iridium(IV) oxide (P42/mnm, tetragonal), vacancy-assisted Re migration, on Ir's site, paired with a vacancy of Ir by optB86b-vdW on r2SCAN geometries (remark: not checked against measurements) -> solute-vacancy binding energy (positive if they attract) 1.56 eV
molybdenum monocarbide (P-6m2, hexagonal), vacancy-assisted W migration, on Mo's site, paired with a vacancy of Mo by optB86b-vdW on r2SCAN geometries (remark: not checked against measurements) -> solute-vacancy binding energy (positive if they attract) 0.01 eV